Calculated properties

Li2SnSe3 in Imm2; PBEsol; hole eff. mass (directional harmonic avg.) 1.118 m0; arithmetic mean of the Voigt and Reuss shear moduli 8.55 GPa; VRH-averaged elastic modulus E 23.34 GPa; Poisson's ratio (Voigt–Reuss–Hill average) 0.364; speed of sound (longitudinal, polycrystalline) 3.135 km s⁻¹
HfSe2I2 in C2/m, no. 12; r²SCAN+D3(BJ)-ATM; average volume per atom 33 Å3/atom
ordered Ge0.375Si0.625 in R3m, no. 160; HISS+SOC; calculated smallest valence-to-conduction band gap at the same k-point 1.763 eV
ZrAu4 in I4/m; BEEF-vdW; average volume per atom 19 Å3/atom
Al3BP3Sb in P3m1; HSE06; calculated bandgap energy 0.0 eV
Ca2Zn5O7 in R3m; PBEsol; hole eff. mass (directional harmonic avg.) 0.847 m0
ordered Ge0.125Si0.875 in Cm, no. 8, -0.8% biaxial strain in the (001) plane; HSE06; lowest optical phonon frequency at Γ (imaginary shown as negative) 98.89 cm-1
In2Ga2NAs3 in Cm, no. 8; GFN1-xTB (tight binding); average volume per atom 22 Å3/atom